Calculated properties

compound  system  method  magnetization M [μ_B/atom]
SnVS2Se2  freestanding sheet  AM05  0.1